- Rb2NaCoH6 in P-3m1, +2.4% shear strain between [0001] and [1-100]: PET-MAD-S 1.6 (machine-learned potential) energy relative to the unstrained cell 0.117 meV/atom, shear stress 0.116 GPa
- CuFe2InS4 in I-42m, (001) biaxial strain, ε = +0.75%: SevenNet-0 (machine-learned potential) energy relative to the unstrained cell 0.388 meV/atom, mean in-plane stress, positive in tension 0.398 GPa
- CdGeMg in F-43m, +0.75% [111] uniaxial strain: HISS (remark: doubtful: the result may have an error that comes from the set-up or the analysis) energy relative to the unstrained cell 0.600 meV/atom, uniaxial stress, positive in tension 1.108 GPa
- ZrSnTe4 in Cmc21, +2.25% uniaxial strain along [010]: rev-vdW-DF2 energy relative to the unstrained cell 1.044 meV/atom, uniaxial stress, positive in tension 0.472 GPa
- CoLa2Ni4Si3 in P-4m2, +5.4% shear deformation between [100] and [001]: MACE-MPA-0 (machine-learned potential) energy relative to the unstrained cell 6.124 meV/atom, shear stress 2.278 GPa
- C12H16Cl2AuN4O2 in P-1, +0.8% biaxial strain in the (001) plane: r2SCAN+D3(BJ) energy relative to the unstrained cell 0.073 meV/atom, mean in-plane stress, positive in tension 0.147 GPa
- TiCu2Al in Fm-3m, +2.4% biaxial strain in the (111) plane, other dimensions held: EAM (force field) energy relative to the unstrained cell 7.887 meV/atom, mean in-plane stress, positive in tension 3.543 GPa
- AsLa2N in P4/mmm, uniaxial ε_[110] = +2.4%, ε_⊥ = 0: GGA-PBEsol energy relative to the unstrained cell 7.292 meV/atom, uniaxial stress, positive in tension 3.978 GPa
- cesium cobalt trichloride in P63/mmc, (0001) biaxial strain, ε = +1.5%: r²SCAN (remark: doubtful) energy relative to the unstrained cell 73.99 meV/atom
- TiSi2-type titanium digermanide, (010) biaxial strain, ε = -0.5%: PET-OMAD-S (machine-learned potential) energy relative to the unstrained cell 0.817 meV/atom, mean in-plane stress, positive in tension -1.713 GPa
- AlGaN7Sc5 in R3m, (0001) biaxial strain, ε = -0.5%: MACE-MPA-0 (machine-learned potential) energy relative to the unstrained cell 0.853 meV/atom, mean in-plane stress, positive in tension -2.568 GPa
- Ruddlesden-Popper Ba2O4Zr in I4/mmm, +1.5% shear deformation between [001] and [100]: vdW-DF2 energy relative to the unstrained cell 0.570 meV/atom, shear stress 0.682 GPa
- CoPtTi6 in I4/mmm, (001) biaxial strain, ε = +2%: r²SCAN energy relative to the unstrained cell 7.806 meV/atom, mean in-plane stress, positive in tension 3.997 GPa
- LaLuO8V2 in I-4m2, (100) biaxial strain, ε = -2.4%: MACE-MPA-0 (machine-learned potential) energy relative to the unstrained cell 16.34 meV/atom, mean in-plane stress, positive in tension -7.962 GPa
- Sn2GeSeTe2 in P3m1, -3% biaxial strain in the (0001) plane, other dimensions held: PET-MAD-S 1.6 (machine-learned potential) energy relative to the unstrained cell 14.63 meV/atom, mean in-plane stress, positive in tension -2.773 GPa
- Pd4Cu3Sn2 in C2/m, +2% biaxial strain in the (100) plane: HISS (remark: doubtful) energy relative to the unstrained cell 8.747 meV/atom
- AlAu10GaSr2 in P-4m2, -3% [001] uniaxial strain: r²SCAN (remark: doubtful) energy relative to the unstrained cell 8.452 meV/atom
- γ′-Co3Ti, +0.8% [111] uniaxial strain: EAM (force field) energy relative to the unstrained cell 0.568 meV/atom, uniaxial stress, positive in tension 1.804 GPa
- CoLa in P63/mmc, (0001) biaxial strain, ε = +0.5%: MACE-MPA-0 (machine-learned potential) energy relative to the unstrained cell 0.413 meV/atom, mean in-plane stress, positive in tension 0.593 GPa
- silver, under biaxial strain of +1.5% in the (110) plane, other dimensions fixed: EAM (force field) energy relative to the unstrained cell 5.459 meV/atom, mean in-plane stress, positive in tension 3.274 GPa
- HgAsSb in P3m1, -1% biaxial strain in the (0001) plane: SevenNet-0+D3(BJ) (machine-learned potential) energy relative to the unstrained cell 0.642 meV/atom, mean in-plane stress, positive in tension -0.420 GPa
- rhodium, (110) biaxial strain, ε = -2%: MEAM (force field) energy relative to the unstrained cell 19.99 meV/atom, mean in-plane stress, positive in tension -11.97 GPa
- Cu2ZnGeS2Te2 in C2, +2.4% biaxial strain in the (001) plane, other dimensions held: GGA-PBEsol energy relative to the unstrained cell 11.67 meV/atom, mean in-plane stress, positive in tension 3.342 GPa
- Ca5MgSTe5 in Cm, (100) biaxial strain, ε = +0.75%: PET-MAD-S 1.6+D3(BJ) (machine-learned potential) energy relative to the unstrained cell 0.806 meV/atom, mean in-plane stress, positive in tension 0.592 GPa
- Ge3Si3N8 in R3, +0.75% biaxial strain in the (0001) plane: GGA-PBEsol energy relative to the unstrained cell 1.816 meV/atom, mean in-plane stress, positive in tension 3.769 GPa
- Cd4ZnSTeSe3 in C2, +2.4% uniaxial strain along [010]: Stillinger-Weber (force field) energy relative to the unstrained cell 3.104 meV/atom, uniaxial stress, positive in tension 1.539 GPa
- SnPt3S3Se5 in Pm, -1% biaxial strain in the (001) plane: r2SCAN+D3(BJ) energy relative to the unstrained cell 2.348 meV/atom, mean in-plane stress, positive in tension -1.733 GPa
- CH7N7O4 in Pc, (001) biaxial strain, ε = +1.5%: r2SCAN+D3(BJ) energy relative to the unstrained cell 0.274 meV/atom, mean in-plane stress, positive in tension 0.311 GPa
- β-cristobalite silica in I-42d, (100) biaxial strain, ε = +1.2%: BKS (force field) (remark: doubtful) energy relative to the unstrained cell 4.153 meV/atom, mean in-plane stress, positive in tension 3.282 GPa
- Cr2N4NbW4Zr in I4mm, +2.4% [001] uniaxial strain: GGA-PBEsol (remark: doubtful) energy relative to the unstrained cell 9.099 meV/atom
- ε-nickel nitride, -1% [11-20] uniaxial strain: PET-MAD-S 1.6 (machine-learned potential) energy relative to the unstrained cell 0.571 meV/atom, uniaxial stress, positive in tension -1.901 GPa
- CoCs2FSSe in Cm, +1% [11-20] uniaxial strain: r²SCAN energy relative to the unstrained cell 0.493 meV/atom, uniaxial stress, positive in tension 0.691 GPa